Computed values

We ran DFT (r2SCAN) on tetragonal ordered In₀.₅Ga₀.₅As (I4̄2d) and found that its mean static permittivity is 14.7, its mean polar phonon is 31 meV and its mean phonon is 20 meV.